Computed values

BaTiAsPO$_{8}$ (P3) was studied in r2SCAN meta-GGA, where its mass density equals 4.168 g/cm^3, its average nearest-neighbour interatomic distance equals 1.747 angstrom, its a-axis lattice constant equals 5.023 angstrom, its lattice parameter c equals 7.640 angstrom and its average distance between P and its 4 nearest neighbours equals 1.536 angstrom.